{"formula": "C16H4F6P2Se2", "sg": "No. 2", "xc": "r2SCAN+D3(BJ)", "enthalpy of formation [eV/atom]": -0.30}
{"formula": "C4MoV5", "sg": "No. 83", "xc": "GGA-PBEsol", "enthalpy of formation [eV/atom]": -0.35}
{"formula": "AlLiPdZr", "sg": "No. 215", "xc": "r2SCAN+rVV10", "remark": "doubtful: it includes the strain energy of another functional's geometry", "enthalpy of formation [eV/atom]": -0.53}
{"formula": "Al4Ca2Ga3Li", "sg": "No. 115", "xc": "r2SCAN+rVV10", "enthalpy of formation [eV/atom]": -0.36}
{"formula": "Ge2La2Te7", "sg": "No. 12", "xc": "vdW-DF-cx", "remark": "doubtful: it includes the strain energy of another functional's geometry", "enthalpy of formation [eV/atom]": -0.47}
{"formula": "La3S7Ta", "sg": "No. 63", "xc": "GGA-PBEsol", "enthalpy of formation [eV/atom]": -1.81}
{"formula": "YSc2Hf3C5N", "sg": "P1", "xc": "GGA-PBEsol", "enthalpy of formation [eV/atom]": -0.87}
{"formula": "SSeSi", "sg": "No. 10", "xc": "RPA@r2SCAN", "enthalpy of formation [eV/atom]": -0.32}